PBEsol ΔSCF on r2SCAN geometries predicts that an oxygen self-interstitial adjacent to zirconium at the yttrium position in cubic Y$_2$O$_3$ (Ia-3) (charge -1, on the Y site with 6 O at 2.25 to 2.33 Å, atom: Y with 7 O at 2.25 to 2.45 Å, 2.3 Å from the defect) (remark: such values missed their lab check, which had only other elements) has a ΔE$_B$(Y 3d) relative to the same site in the perfect lattice of -0.31 eV and an Y 3d binding energy minus its site-averaged value in the defect-free lattice of -0.33 eV.
r2SCAN ΔSCF gives yttrium at the hafnium position adjacent to tantalum at the hafnium position in monoclinic HfO$_2$ (charge 0, atom: Y with 7 O at 2.16 to 2.33 Å, part of the defect) (remark: such values missed their lab check, which had only other elements) an Y 3d core-level binding energy shift relative to substitutional Y on the Hf site in charge state -1 of 0.30 eV, an Y 3d initial-state CLS vs. Y_Hf (q = -1) of 0.31 eV and a final-state relaxation contribution to the Y 3d BE shift (reference: Y on the Hf sublattice at charge -1) of -0.01 eV.
HSE06 ΔSCF on r2SCAN geometries predicts that yttrium at the zirconium position adjacent to fluorine at the oxygen position in ZrSiO$_4$ (I4$_1$/amd) (charge 0, atom: Y with 7 O at 2.16 to 2.40 Å and 1 F at 2.33 Å, part of the defect) (remark: such values missed their lab check, which had only other elements) has an Y 3d core-level binding energy shift relative to substitutional Y on the Zr site in charge state -1 of 0.60 eV.
r2SCAN ΔSCF gives yttrium at the zirconium position adjacent to carbon at the oxygen position in ordered Hf$_{0.5}$Zr$_{0.5}$O$_2$ (Pc) (polar orthorhombic phase, Hf and Zr in alternate (001) planes, charge -1, on the O site with 2 Hf at 2.13 to 2.25 Å and 2 Zr at 2.13 to 2.26 Å, atom: Y with 7 O at 2.21 to 2.92 Å and 1 C at 2.45 Å, part of the defect) (remark: such values missed their lab check, which had only other elements) an Y 3d core-level binding energy shift relative to substitutional Y on the Hf site in charge state -1 of 0.14 eV, an Y 3d initial-state CLS vs. Y_Hf (q = -1) of 0.38 eV and a final-state relaxation contribution to the Y 3d BE shift (reference: Y on the Hf sublattice at charge -1) of -0.24 eV.